{"formula": "orthorhombic CaTiO₃", "sg": "Pnma", "xc": "HSE06", "phonon thermal conductivity κph at 300 K in the best heat-conducting direction, calculated with HSE06 [W/mK]": 3.19}
{"formula": "Cu₂MgSiTe₄", "sg": "I-42m", "xc": "HSE06", "phonon thermal conductivity κph at 300 K in the best heat-conducting direction, calculated with HSE06 [W/mK]": 5.79}